Simulation summary

* Ir5V3 in Amm2, orthorhombic: r2SCAN ΔEf -0.6 eV atom⁻¹
* CaNiPt2 in R-3m: r2SCAN ΔEf -0.7 eV atom⁻¹